dissociation of Al(CH$_{3}$)$_{2}$Cl* into Al(CH$_{3}$)Cl* and CH$_{3}$* on the Al/Sc-terminated Al$_{3}$Sc(111) surface precovered with 10.3 Sc atoms per nm², 1.16 nm² of surface per periodic cell by harmonic transition-state theory on RPBE//rev-vdW-DF2 (remark: the barrier may be too high, as the path starts above the reactants' lowest state; may be too fast, as any rise to the separated fragments isn't counted) -> log10 of the reaction probability per collision from the gas (300 °C) 0.0
wet-etch step in which aqueous F⁻ together with NH$_{4}$⁺ breaks the Si-O bond of Si(OSiH$_{3}$)(OH)F-OSiH$_{3}$ (cluster model for SiO$_{2}$), associative reaction path, 1 M etchant as a preformed complex, 3 added explicit waters by PBE0-D3(BJ)/SMD//B3LYP-D4 (remark: this method missed its lab check) -> Gibbs energy barrier at 25 °C (largest rise from the reactants or any minimum reached first) 68.9 kJ/mol, log10 of the Eyring rate per bond in s⁻¹ (25 °C, 1 mol/L of preassociated etchant) 0.7
tetragonal SrTiO3 (I4/mcm), Tc on Ti's site, charge +1, spin 1, about C1 symmetry, nucleus: O with 2 Ti at 1.87 to 2.04 Å and 2 Sr at 2.73 Å, 4.37 Å from the atom with the most spin, mean of 2 alike by r²SCAN on HSE06 geometries (remark: some of the distortion may be the host's own; in a test radical the isotropic part was over 25% off the all-electron value) -> isotropic ¹⁷O hyperfine coupling a -0.79 MHz, axial ¹⁷O hyperfine coupling b (A∥ = a + 2b) -0.66 MHz
clean RuAl(110) slab, C atom (bonded to H and 2 C, and to Ru of the surface; one of 4 alike) of intact adsorbed phenol, surface coverage 1.00 nm⁻² by PBEsol ΔSCF on r²SCAN+rVV10 geometries (remark: its lab check passed, but had no case like this) -> core-level C 1s binding energy (from the Fermi level, calibrated to one measured line) 284.37 eV
polar orthorhombic (Pca21) ZrO2, (011) film at -2% biaxial strain, uniform polarization reversal through the tetragonal structure by DFT-LDA (remark: not checked against measurements) -> switching barrier 31.3 meV per formula unit, spontaneous polarization (half the charge switched along c) 59.8 μC/cm²
MnCl$_{2}$(10$\bar{1}$4) slab, reaction Mn(N2H4)* + N2H4(g) → Mn(N2H4)2* at a top Mn atom (originally bonded to 5 Cl), simulation cell with a 1.58 nm² cross-section parallel to the surface by ωB97M-V//r²SCAN+rVV10 (remark: not checked against measurements) -> reaction energy of the ligand's uptake -1.51 eV
amorphous Si2N2O, reaction Si-N + HCl → Si-Cl + H-N of one molecule with one Si-N bond, at one 1.7 Å bond picked as typical, with the attacked Si bonded to 4 N, and the leaving N to 3 Si at angles of 111° and 116° to the bond by r²SCAN+rVV10 (remark: a learned potential made the glass; the molecule splits at another bond first; the attacked bond doesn't fully break) -> zero-point correction to the reaction energy (from the free gas and the empty glass) 0.18 eV
clean (1$\bar{1}$02) facet of α-phase Al$_{2}$O$_{3}$, ordered monolayer of the phosphonic acid C4H11O3P (R-PO(OH)2 → RPO3H* + H*, R = butyl, H* on a surface anion), 2-molecule cell, 2.74 molecules/nm² by BEEF-vdW on rev-vdW-DF2 geometries (remark: not checked against measurements; protons moved, so the layer isn't quite the equation's product) -> reaction energy per molecule (from the uncoated surface and the gas, negative if favourable) -3.72 eV